amorphous InGaZnO4 with a low mass density of 4.75 g cm⁻³, Zn atom (bonded to 4 O; 3.73 Å from the defect) at an O vacancy holding one H (charge +1; as H on metal; the missing O was bonded to 1 In, 1 Ga and 1 Zn; nearest metals Zn at 1.8 Å, Ga at 2.2 Å, In at 2.2 Å, Ga at 3.2 Å and Zn at 3.7 Å)
functional: LAK on r²SCAN geometries
remark: such values missed their lab check; a learned potential made the glass
⁶⁷Zn quadrupole coupling constant (C_Q): -18.0 MHz

β-silicon nitride, H interstitial defect, spin magnetic moments of 0 and 1 μB in charge states +1 and 0, respectively, metastable in charge state +1
functional: HISS
remark: one charge is never the lowest (negative U); this method missed its lab check
(0/+) CTL above the VBM: 4.11 eV
(0/+) CTL below the CBM: 2.52 eV

Si(100)-(2×1) slab fully Cl-capped at the dimers, one Cl per dimer atom, etch step (*Si)2SiCl2 + HCl(g) → (*Si)SiCl3 + *SiH (HCl breaking the Si-Si back bond; once the site has reacted with 1 Cl2), lateral cell area of 1.18 nm²
functional: HSE06-D3(BJ)//r²SCAN+rVV10 with a ωB97M-V cluster correction
remark: not checked against measurements; includes the strain of a crowded layer
pre-reaction adsorption energy, negative for a bound state: -0.17 eV
reaction energy referenced to the separated reactants: -1.25 eV

germanium, substitutional Ir impurity, total magnetization (μB): 1 for q = 0, 0 for q = -1
functional: DD-r²SCAN
remark: the spin is unsure
ΔQ in the one-dimensional configuration coordinate diagram (0/-1): 3.46 amu^½ Å
largest atomic displacement between the 0 and -1 charge states: 0.14 Å

substitutional F at the O site in amorphous In2O3, E_F − E_CBM = 0, vs. ½F2 and ½O2
functional: r²SCAN
remark: a learned potential made the glass; not checked against measurements; the sites that gave a value needn't be typical; some sites trap no further electrons; some of its traps are shallow in r2SCAN, and may ionise in a larger cell
formation energy spread (1σ) over sites at charge -1: 0.81 eV

amorphous SiO2 with 4.1 OH per nm², MoCl5 adsorbed on a full inhibitor layer of butyl(dimethylamino)dimethylsilane (bound by SiMe2(nBu)(NMe2) + H* → SiC6H15* + C2H7N; 2.1 per nm²), 1.45 nm² cell, gas at 10 Pa
functional: transition-state theory on HSE06-D3(BJ)//r²SCAN+rVV10
remark: not checked against measurements; one patch of a glass that a learned potential made; the slab has a lower form; with estimated vibrations
base-10 logarithm of the equilibrium fractional coverage of the intact adsorbate at 400 °C, without reactions: -7.4

amorphous oxide with a metal composition of In:Ga:Zn = 5:1:6, O atom (bonded to 2 In, 1 Ga and 1 Zn at 1.87 to 2.30 Å), defect-free, melt-quenched sample 4
functional: r²SCAN
remark: such values missed their lab check; a learned potential made the glass
electric quadrupole coupling constant C_Q of the O-17 nucleus: -2.66 MHz
EFG asymmetry parameter η: 0.79

clean Mo(110), surface Mo atom (bonded to H and 10 Mo; level with the adsorbate-free surface's top heavy atom; one of 3 alike) beside reacted trisilylamine (split into H7NSi3 (on Mo) and 2 × H (on Mo)), coverage = 0.89/nm2
functional: RPBE ΔSCF on r²SCAN+rVV10 geometries
remark: its lab check passed, but had no case like this; other products may be lower
Mo 3d5/2 binding energy (referenced to the Fermi level, calibrated to one measured line): 227.71 eV
ΔBE(Mo 3d5/2) vs. the substrate peak: -0.18 eV